Calculated properties

Calculations on ordered RuPdSb<sub>0.75</sub>As<sub>0.25</sub> (space group P-43m) with PET-OMAD-S (machine-learned potential) yield an average volume per atom of 17.5 Å³/atom.

With DFT-LDA, we obtain for the (11-20) face of intermetallic PdNi<sub>3</sub> (space group R-3m) (t<sub>film</sub> = 3.9 Å) a density of electronic states g(E) within roughly 0.2 eV on either side of the Fermi level of 1.940 states/eV per atom, a spin polarisation in the vicinity of the Fermi level of -79.26 % and a maximum local spin moment of 0.850 μB.